monoclinic As2Se3 in P21/c, Zn on As's site, on the 4e site with 3 Se neighbours at a mean 2.42 Å, in the growth that favours it most, with chemical potentials relative to the elements of -1.66 eV for Zn and -0.34 eV for As by r2SCAN+rVV10 with HSE06 band edges (remark: not checked against measurements) → formation energy with Fermi level at valence band top (charge +3) 0.66 eV, formation energy with Fermi level at valence band top (charge +1) 1.04 eV, formation energy with Fermi level at valence band top (charge -1) 1.94 eV, formation energy with Fermi level in mid gap 0.94 eV
β-Si3N4, titanium interstitial, under the most favourable growth conditions for the dopant, Δμ_Ti = -1.67 eV relative to the elemental phase by r2SCAN with HSE06 band edges (remark: a lower state may be missing; an unsure finite-size correction; not checked against measurements) → formation energy with Fermi level at valence band top (charge +3) -1.47 eV, formation energy with Fermi level at valence band top (charge -4) 29.91 eV
rutile SnO2 in P42/mnm, P on Sn's site, in the growth that favours it most, with chemical potentials relative to the elements of -1.86 eV for P and -0.3 eV for Sn by r2SCAN with HSE06 band edges + a hydrogenic model with r2SCAN's band mass (remark: not checked against measurements) → formation energy with Fermi level at valence band top (charge 0) 3.23 eV
4H-SiC, iron interstitial, under the most favourable growth conditions for the dopant, Δμ_Fe = -0.1 eV relative to the elemental phase by r2SCAN with HSE06 band edges (remark: a lower state may be missing; an unsure finite-size correction; not checked against measurements) → formation energy with Fermi level at valence band top (charge +3) 3.33 eV